Simulation summary

Formula & Space group & Case & Method & Remark & Result & experiment \\
\hline
MoTaS₂Se₂ & P6̄m2, #187 & chlorine dopant on a sulfur site, -3% biaxial strain in the (0001) plane (indexed on the ordered cell), 1 in 8 & rev-vdW-DF2 & - & substitution energy 1.0 eV & - \\
(112̄0) AlInNSb surface & P3m1, #156 & film thickness 5.9 Å & r²SCAN+SOC & doubtful: it includes the strain energy of another functional's geometry & surface energy 0.4 J/m² & - \\
YSc2N3 & P4/mmm & neutral Y vacancy, 48-atom cell, from the pure elements & r²SCAN+rVV10 & doubtful: it includes the strain energy of another functional's geometry & defect formation energy 9.4 eV & - \\
CoAl (cobalt aluminide) & P2₁3, #198 & silicon dopant on an aluminum site, 6.25% Si doping & DFT (LDA) & - & density of states within about 0.4 eV of the Fermi level 0.890 states/eV per atom & - \\
Ti2Ga2SnGe & P4mm & Cd substituting for Sn, 1 in 4 & AM05 & - & density of states within about 0.4 eV of the Fermi level 0.635 states/eV per atom & - \\
MgCdZn2O4 & Pm & - & DFT-PBE & - & mean electron mass 0.17 electron masses & - \\
PbO (lead(II) oxide) & P4/nmm, #129 & sheet, 2-layer slab & HSE06@PBE & - & electron affinity 2.1 eV & - \\
NiAs₂ (nickel diarsenide) & - & (111) film, ca. 10 Å thick & DFT (LDA) & - & work function 4.8 eV & - \\
YLaSe₂ & P4/mmm, #123 & - & vdW-DF & - & density of states within about 0.4 eV of the Fermi level 0.625 states/eV per atom; energy of mixing from LaSe and YSe in the Fm-3m structure 43.99 meV/atom & - \\
ordered NbW₀.₅Mo₀.₅ & Cmmm, #65 & - & DFT-PBE & - & density of states within about 0.2 eV of the Fermi level 0.615 states/eV per atom; mean Fermi velocity 6.898 10⁵ m/s & - \\
Ti₅Hf₂N₇ & C2/m, #12 & - & GFN1-xTB (tight binding) & - & bulk modulus 217 GPa & - \\
Ga2AlAsN2 & Pm & - & PET-OMat-S (machine-learned potential) & - & shear modulus (Hill average) 47.30 GPa; Young's modulus (Hill average) 120.0 GPa; highest zone-centre vibration of the computed cell 729.9 cm⁻¹; energy of mixing from Ga2AlN3 and Ga2AlAs3 in the Pm structure 299.7 meV/atom; Poisson's ratio (Hill average) 0.268; longitudinal speed of sound in a polycrystal 5.596 km/s & - \\
ordered ZnSe₀.₂₅Te₀.₇₅ & Amm2, #38 & gallium dopant on a zinc site (next to 1 Se and 3 Te), 25% Ga doping & DFT-PBEsol & - & lattice constant a 4.247 Å; lattice constant b 8.656 Å; lattice constant c 12.07 Å; mean distance from the doped site to its 4 nearest neighbours 2.702 Å; change in volume per atom 4.486 % & - \\
NiCo₃B₂ & Cmmm, #65 & copper dopant on a cobalt site (site 3 of 3), 1/18 substitution & SevenNet-l3i5 (machine-learned potential) & - & substitution energy 0.6 eV & - \\
Nb₂AsPO₁₀ & P4̄m2, #115 & - & DFT-PBE & doubtful: the cell and its end members may not have kept one structure & energy of mixing from NbPO5 and NbAsO5 in the P4/nmm structure 14.45 meV/atom & - \\
ordered Ba₀.₈Sr₀.₂ & I4/m, #87 & - & DFT-PBEsol & - & volume 57 Å³ per atom & - \\
(110) Pd₂CoTi₃Ge₃ surface & Amm2, #38 & film thickness 7.1 Å & DFT (r2SCAN) & doubtful: it includes the strain energy of another functional's geometry & surface energy 2.0 J/m² & - \\
ordered In₀.₂₅Ga₀.₅Al₀.₂₅As & R3m, #160 & neutral gallium self-interstitial, 32-atom cell, chemical potentials of the pure elements & PET-OMat-S+D3(BJ) (machine-learned potential) & - & defect formation energy 2.1 eV & - \\
ordered Si₂.₅Ge₀.₅N₄ & Pm, #6 & neutral nitrogen vacancy (site 2 of 8), 28-atom cell, chemical potentials of the pure elements & DFT-PBEsol & - & defect formation energy 5.3 eV & - \\
CrB-type calcium monosilicide & Cmcm, #63 & antimony dopant on a silicon site, 6.25% Sb doping & PBE+D3 & doubtful: the average over energy may be far from the value at the Fermi level itself, and can even change the other way & density of states within about 0.4 eV of the Fermi level 0.428 states/eV per atom & - \\
(110) zinc-blende ZnSe surface & - & film thickness 12.0 Å & HSE06@PBE & - & computed smallest direct gap 2.682 eV & bulk ZnSe (F-43m): band gap 2.8 eV (bulk) \\
ordered CaI₁.₂₅Br₀.₇₅ & Cm, #8 & - & DFT (r2SCAN) & - & volume 39 Å³ per atom & - \\
GdS & Fm-3m & - & DFT (r2SCAN) & not the ground state & density of states within about 0.4 eV of the Fermi level 0.561 states/eV per atom; spin polarisation near the Fermi level -19.08 %; largest spin moment on one atom 6.982 μB & - \\
(100) SnTiSr₂O₆ surface & I4/m, #87 & film thickness 11.3 Å & DFT-PBE & - & surface energy 1.0 J/m² & - \\
(100) α-PbO2-type germanium dioxide surface & Pbcn, #60 & film thickness 6.5 Å & DFT-PBEsol & - & surface energy 1.6 J/m² & - \\
ordered Ga₀.₅Al₀.₅P₀.₅Sb₀.₅ & - & (11-20) film, film thickness ~8 Å, plane indexed on the ordered lattice, Bi replacing the outermost Sb atoms & HSE06@PBE & - & computed smallest direct gap 1.601 eV & - \\
(112̄0) wurtzite Si₀.₅Ge₀.₅ surface & P6₃mc, #186 & 5.9 Å thick hydrogen-passivated film & DFT-PBEsol & - & distance between the film's outermost nuclei other than H 3.861 Å; shortest distance between two atoms other than H 2.389 Å & - \\
Ga2NP & P3m1 & (11-20) surface, 3.5 Å film & DFT-PBEsol & - & electron affinity 3.3 eV & - \\
LiSn & P2/m & (110) surface, 10.8 Å film & DFT-PBE & - & mean distance to the nearest neighbour 2.972 Å; distance between the film's outermost nuclei 9.321 Å; shortest distance between two atoms 2.915 Å & - \\
(110) CuAu₃ surface & P4/mmm, #123 & film thickness 8.1 Å & EAM (force field) & - & surface energy 1.3 J/m² & - \\
Bi2Sb2STe5 & Cm & neutral Te vacancy (site 1 of 5), 30-atom cell, from the pure elements & PET-MAD-S 1.6+D3(BJ) (machine-learned potential) & - & defect formation energy 1.6 eV & - \\
ScAl3N4 & Pm-3m & - & DFT-PBE & doubtful: it includes the strain energy of another functional's geometry & energy of mixing from ScN and AlN in the Fm-3m structure 161.7 meV/atom & - \\